Formula; Symmetry; System; Method; Remark; Result
Ta; Im-3m, no. 229; vacant Ta site at a ⟨100⟩-type edge dislocation, b = ⟨100⟩, line direction ⟨011⟩, slip plane (011), defect spacing of 9.3 Å along the line; RPBE on PBEsol geometries; the same calculation in r2SCAN missed its lab check; segregation energy to the dislocation, sign chosen so that positive means attraction 2.43 eV
AlN; P6_3mc, no. 186; vanadium on the aluminum sublattice at a threading mixed dislocation with b = 1/3⟨11-23⟩, slip vector 1/3⟨11-23⟩, slip plane (1-100), line sense [0001], minimum-energy core found, single defect in a cell 10.0 Å long along the line; r2SCAN; "this method missed its lab check in Si; may not be converged with the cell's size"; "dislocation binding energy for a Fermi level 0.9 eV above the valence band maximum, positive if attractive 1.93 eV; dislocation binding energy for a Fermi level 3.58 eV above the valence band maximum, positive if attractive 1.71 eV"
CSi; P6_3mc, no. 186; aluminum interstitial at the 30-degree C-core basal-plane Shockley partial, 4H polytype, Burgers vector 1/3⟨1-100⟩, line along ⟨11-20⟩, glide plane (0001), core structure: glide set, with its core atoms paired along the line, one defect per 12.3 Å of line; dielectric-dependent r2SCAN hybrid on r2SCAN geometries; the same calculation in r2SCAN missed its lab check in Si; E_b to the dislocation (E_b > 0 attractive), E_F at midgap, q_core = +1, q_bulk = +3 4.70 eV
Au; Fm-3m, no. 225; Au-site Y impurity at the 60° dislocation (b = 1/2⟨110⟩), Burgers vector b = 1/2⟨110⟩, ξ = ⟨110⟩, glide on (111), linear defect density of 1 per 8.7 Å; r2SCAN on PBEsol geometries; this method missed its lab check in other metals; segregation energy to the dislocation, sign chosen so that positive means attraction 0.29 eV
AsGa; F-43m, no. 216; Ge_Ga at the perfect screw dislocation, Burgers vector 1/2⟨110⟩, line along ⟨110⟩, core structure: glide set, reconstructed with a double period, one defect per 16.0 Å of line; HSE06 on r2SCAN geometries; the same calculation in r2SCAN missed its lab check in Si; "dislocation binding energy for a Fermi level 0.17 eV above the valence band maximum, positive if attractive 0.39 eV; dislocation binding energy for a Fermi level 1.16 eV above the valence band maximum, positive if attractive 1.09 eV"
Ge; Fd-3m, no. 227; S substituting for Ge at the 90° Shockley partial, Burgers vector 1/6⟨112⟩, line along ⟨110⟩, glide plane (111), core structure: glide set, with the double-period reconstruction, one defect per 16.1 Å of line; r2SCAN; this method missed its lab check in Si; "E_b to the dislocation (E_b > 0 attractive), E_F at midgap, q_core = 0, q_bulk = +1 1.42 eV; defect–dislocation binding energy for q = 0, positive for attraction 1.55 eV"
W; Im-3m; Rh on W's site at the ⟨100⟩ edge dislocation, Burgers vector ⟨100⟩, line along ⟨011⟩, glide plane (011), one defect per 8.9 Å of line; PBEsol; the same calculation in r2SCAN missed its lab check; segregation energy to the dislocation, sign chosen so that positive means attraction 1.89 eV
GaN; P6_3mc, no. 186; scandium on the gallium sublattice at a threading edge dislocation with b = 1/3⟨11-20⟩, Burgers vector 1/3⟨11-20⟩, line along [0001], glide plane (1-100), core structure: 8 ring, one defect per 10.4 Å of line; r2SCAN; "this method missed its lab check in Si; the clean core has a lower form, which was corrected for; the core shifts or is rebuilt, so it depends on the defects' spacing"; "dislocation binding energy for a Fermi level 0.5 eV above the valence band maximum, positive if attractive 1.80 eV; dislocation binding energy for a Fermi level 2.03 eV above the valence band maximum, positive if attractive 1.80 eV"